DFT results

[MS0] Al₃AsSb₂ (space group P3m1), -2.4% equibiaxial strain in (0001), other strain components zero: energy relative to the unstrained cell = 15.74 meV/atom, mean in-plane stress, positive in tension = -3.988 GPa
[r2SCAN+D4] 2H-ZnSe, (101̄0) biaxial strain, ε = -3%: energy relative to the unstrained cell = 15.63 meV/atom, mean in-plane stress, positive in tension = -3.769 GPa
[PET-OMat-S+D3(BJ) (machine-learned potential)] CdI2-type HfS₂, +1.5% uniaxial strain parallel to [112̄0]: energy relative to the unstrained cell = 1.910 meV/atom, uniaxial stress, positive in tension = 1.882 GPa
[r2SCAN+D3(BJ)] ordered Al₀.₅In₀.₅SiS₃ (space group Cm), +1.2% uniaxial strain parallel to [100]: energy relative to the unstrained cell = 0.395 meV/atom, uniaxial stress, positive in tension = 0.488 GPa
[PET-OMat-S (machine-learned potential)] YTlSe₂ (space group P6₃/mmc), (0001) biaxial strain, ε = -1%: energy relative to the unstrained cell = 1.371 meV/atom, mean in-plane stress, positive in tension = -0.755 GPa
[DFT (PBEsol)] chalcopyrite CdSnAs₂, (100) biaxial strain, ε = -1%: energy relative to the unstrained cell = 1.196 meV/atom, mean in-plane stress, positive in tension = -0.691 GPa
[optB88-vdW] Rb₂AgRhH₆ (space group P3̄m1), -4.5% equibiaxial strain in (0001), other strain components zero: energy relative to the unstrained cell = 11.34 meV/atom, mean in-plane stress, positive in tension = -2.766 GPa
[rVV10] InGaS₃ (space group Cmc2₁), (010) biaxial strain, ε = -1.5%: energy relative to the unstrained cell = 3.921 meV/atom, mean in-plane stress, positive in tension = -1.837 GPa
[r2SCAN meta-GGA] ordered Mg₀.₅Cd₀.₂₅Zn₀.₂₅O (space group P4mm), (001) biaxial strain, ε = -4.5%: energy relative to the unstrained cell = 18.48 meV/atom, mean in-plane stress, positive in tension = -4.520 GPa
[r2SCAN meta-GGA] polar orthorhombic HfO₂ (space group Pca2₁), (001) biaxial strain, ε = -2%: energy relative to the unstrained cell = 14.05 meV/atom, mean in-plane stress, positive in tension = -10.42 GPa
[r2SCAN meta-GGA] BaHgSe2 (space group Amm2), +1% uniaxial strain along [100]: energy relative to the unstrained cell = 0.500 meV/atom, uniaxial stress, positive in tension = 0.504 GPa
[PET-OMat-S (machine-learned potential)] magnesite (MgCO3) (space group R-3c), +0.75% biaxial strain in the (0001) plane: energy relative to the unstrained cell = 0.983 meV/atom, mean in-plane stress, positive in tension = 2.127 GPa
[PET-OMAD-S (machine-learned potential)] cubic AlP, under uniaxial strain of +2% in the [110] direction, other dimensions fixed: energy relative to the unstrained cell = 3.630 meV/atom, uniaxial stress, positive in tension = 2.831 GPa
[PET-OMat-S (machine-learned potential)] Ga₃AlN₃Sb (space group Cm), (001) biaxial strain, ε = +1.2%: energy relative to the unstrained cell = 2.322 meV/atom, mean in-plane stress, positive in tension = 1.960 GPa
[r2SCAN meta-GGA] SrSnO₃ (space group Imma), shear strain of +6.75% between the [001] and [100] directions: energy relative to the unstrained cell = 10.58 meV/atom, shear stress = 4.174 GPa
[DFT (PBEsol)] Rb₂NaP (space group P6₃/mmc), (0001) biaxial strain, ε = +0.75%: energy relative to the unstrained cell = 0.327 meV/atom, mean in-plane stress, positive in tension = 0.256 GPa
[r2SCAN meta-GGA] BaSe₂S (space group P4̄2₁m), -1% uniaxial strain parallel to [100]: energy relative to the unstrained cell = 0.275 meV/atom, uniaxial stress, positive in tension = -0.318 GPa
[MACE-MPA-0 (machine-learned potential)] TiCrNiAl (space group F4̄3m), -1.2% uniaxial strain parallel to [001]: energy relative to the unstrained cell = 0.973 meV/atom, uniaxial stress, positive in tension = -1.997 GPa
[r2SCAN+D3(BJ)] Sn₃S₂Se₄ (space group P3̄m1), (0001) biaxial strain, ε = +1.5%: energy relative to the unstrained cell = 4.764 meV/atom, mean in-plane stress, positive in tension = 1.969 GPa
[r2SCAN+D3(BJ)] ZrSe3 (space group P21/m), -1% uniaxial strain along [010]: energy relative to the unstrained cell = 0.955 meV/atom, uniaxial stress, positive in tension = -1.283 GPa
[BEEF-vdW] MgZn2SSe2 (space group I-4m2), +1% biaxial strain in the (100) plane: energy relative to the unstrained cell = 1.405 meV/atom, mean in-plane stress, positive in tension = 1.032 GPa
[PET-OMAD-S (machine-learned potential)] Au₃Cu (space group I4/mmm), (100) biaxial strain, ε = -1.2%: energy relative to the unstrained cell = 1.126 meV/atom, mean in-plane stress, positive in tension = -1.023 GPa
[GFN1-xTB (tight binding)] ordered Ga₀.₇₅Al₀.₂₅P₀.₂₅As₀.₇₅ (space group P3m1), (0001) biaxial strain, ε = -2%: energy relative to the unstrained cell = 8.081 meV/atom, mean in-plane stress, positive in tension = -2.988 GPa
[AM05] 2H-SiC (space group P63mc), +3.6% shear strain between [11-20] and [1-100]: energy relative to the unstrained cell = 8.210 meV/atom, shear stress = 7.067 GPa